DFT results

crystal, symmetry, method, R at λ = 450 nm [%], R at λ = 550 nm [%], R at λ = 633 nm [%], R at λ = 650 nm [%]
SmMn2Si2, I4/mmm, DFT-r2SCAN, 47, 50, 45, 45